{"formula": "zinc-blende GaAs", "sg": "F-43m", "case": "vacancy of As, charge -1, atom: Ga with 4 As at 2.44 to 2.47 Å, 4.8 Å from the defect", "xc": "PBEsol ΔSCF on r²SCAN geometries", "remark": "such values missed their lab check, which had only other elements; one k-point can split like atoms by about 0.3 eV", "E_B(Ga 2p) − E_B(Ga 2p, perfect crystal) [eV]": -0.30}
{"formula": "amorphous Ga2O3", "case": "Ga atom (with a share of the trapped electrons; neighbours O at 1.87, 1.87 and 1.97 Å; nearest metal Ga at 2.45 Å; 1.27 Å from the defect) at an O vacancy (charge 0; the missing O was bonded to 3 Ga; nearest metals Ga at 1.3 Å, Ga at 1.7 Å, Ga at 3.0 Å, Ga at 3.2 Å and Ga at 3.3 Å)", "xc": "r²SCAN ΔSCF", "remark": "not checked against measurements; a learned potential made the glass; includes a lasting rearrangement of the glass", "XPS chemical shift ΔE_b of the Ga 2p level relative to its mean in the defect-free film [eV]": 0.01}